First-principles data

| Compound | Space group | System | Theory | Remark | Work function Φ [eV] | experiment |
|---|---|---|---|---|---|---|
| CoSiTi | Pnma, orthorhombic | (001) surface, 10.2 Å thick | PBEsol | - | 3.81 | - |
| GeSi5W3 | Fmm2, orthorhombic | (100) surface, 4.6 Å thick | PBE | - | 4.55 | - |
| BaSi (barium monosilicide) | Cmcm, orthorhombic | (001) surface, 10.2 Å thick | PBEsol | - | 2.56 | - |
| Si4TaTi | Amm2, orthorhombic | (010) surface, 3.5 Å thick | BLYP | - | 4.10 | - |
| Hf2Zr2C3N | R-3m | (11-20) surface, 6.5 Å film | PBEsol | - | 3.21 | - |
| NbN (niobium nitride) | - | slab model of the (11-20) surface, around 7 angstroms thick, outermost niobium swapped out for tantalum | PBEsol | - | 4.54 | - |
| CoMoTa2 | Fm-3m, cubic | (110) surface, 6.6 Å thick | PBEsol | - | 4.71 | - |
| fluorite-type CoSi2 | Fm-3m | (111) surface, 15.3 Å film | RPBE | - | 5.00 | CoSi2 (Fm-3m): work function 4.4 eV |
| Co2MoSi2Ti | Pmn21, orthorhombic | (100) surface, 7.2 Å thick | revPBE | - | 4.14 | - |
| SrFe2As2 (Sr-122) | I4/mmm, tetragonal | (101) surface, 7.5 Å thick | PBE | doubtful | 3.45 | - |
| B1 scandium nitride | - | (110) surface, 11.1 Å thick | PBE | - | 3.13 | - |
| AgCu2 | P-3m1, trigonal | (11-20) surface, 4.0 Å thick | r2SCAN | - | 4.32 | - |